DFT results

Within HLE17, InSb3SeSTe4 (Pm, No. 6) (remark: doubtful) is found to have a hole conductivity effective mass (directional harmonic mean) of 0.313 m_e.

Within DFT-LDA, the neutral H_i defect in Ti2RuAl3 (P6_3/mmc, No. 194) (36-atom supercell, elemental reference states) (remark: doubtful: it includes the strain energy of another functional's geometry) is found to have a defect formation enthalpy ΔH_f of -0.6 eV.